At the HSE06 hybrid DFT level, La2Pd4Al3Si (space group P-4m2) (+1.6% biaxial strain in the (100) plane) shows a computed band gap of 0.00 eV.
According to r2SCAN meta-GGA, Mg5Zr4 (space group I4/mmm, no. 139) ((110) biaxial strain, ε = -1%) has a strain normal to the (110) plane of 1.019 %.